DFT results

[HSE06+D3] HgB2Se2 in R-3m: magnetic moment = 0.00 μ_B/atom
[r²SCAN+rVV10] zinc cobalt sulfide (ZnCo2S3) in I-4m2: B_0 = 77 GPa